DFT results

- Rb2CaBrClI2 in Immm: DFT-r2SCAN (remark: doubtful: the cell and its end members may not have kept one structure) ΔH_mix relative to Rb2CaCl2I2 (I4/mmm) and Rb2CaBr2I2 (I4/mmm) 0.712 meV per atom